| crystal | system | theory | remark | result |
|---|---|---|---|---|
| anatase TiO2 | Cr interstitial defect | DD-RSH-CAM | a lower state may be missing; less sure for a partly filled d or f shell; this method missed its lab check | (4+/3+) thermodynamic transition level above the valence band edge 2.24 eV; (4+/3+) thermodynamic transition level below the conduction band edge 2.42 eV; (3+/2+) thermodynamic transition level above the valence band edge 3.84 eV; (3+/2+) thermodynamic transition level below the conduction band edge 0.82 eV |
| non-crystalline In–Ga–Zn oxide with [In]:[Ga]:[Zn] = 2:1:1 | In atom (bonded to 5 O at 2.06 to 2.24 Å), quenched, defect-free, sample ID 7 | r2SCAN with semicore states | such values missed their lab check, which had only other elements; a learned potential made the glass | ¹¹⁵In C_Q 160 MHz |